Computed values

| Compound | Space group | System | Method | Remark | Result |
|---|---|---|---|---|---|
| Li2CeMnCl8 | P2/m, monoclinic | - | r2SCAN+U+rVV10 | - | net moment 0.42 μB per atom |
| BaScP | P4/nmm, tetragonal | - | r2SCAN+rVV10 | - | layer thickness between outermost nuclei 6.21 Å; layer strain when freed -0.7 %; layer spacing in the crystal 10.32 Å; shortest contact between layers 4.99 Å |
| AgCu2PS4(112) surface | I-42m, tetragonal | outermost layer 2 S, subsurface S, from the bulk band edges | HSE06 | - | electron affinity 3.73 eV |
| Ca3Al3NbSi2O14 | P321 | O vacancy, site 2d at 1/3 2/3 0.78, in the growth that favours it most | r2SCAN with HSE06 band edges | further charges may be stable | formation energy with Fermi level in mid gap -0.28 eV |
| YRuO4(001) surface | P21/c, monoclinic | outermost layer O, subsurface Y | r2SCAN | - | tensile surface stress averaged over directions 0.9 N/m |
| m-hafnium oxide | - | nearest-neighbor La_Hf–Mg_Hf pair | r2SCAN | the host may rearrange around La_Hf–Mg_Hf(0); the host may rearrange around La_Hf–Mg_Hf(-1) | transition level above valence band (0/-1) 0.20 eV |
| InAl3Sb4 | P-43m | (210) surface, ending in Sb over 2 Al, from the bulk band edges | r2SCAN+rVV10 | - | electron affinity 3.62 eV |
| BN | F-43m | B vacancy, in the growth that favours it most | r2SCAN with HSE06 band edges | further charges may be stable | formation energy with Fermi level at valence band top (charge -2) 11.57 eV; formation energy with Fermi level at valence band top (charge -3) 15.81 eV |